Simulation summary

At the r2SCAN meta-GGA level, Sr2Zn4Ge3Bi (P-4m2) shows an average imaginary part of the interband relative permittivity (800–2500 nm) of 12.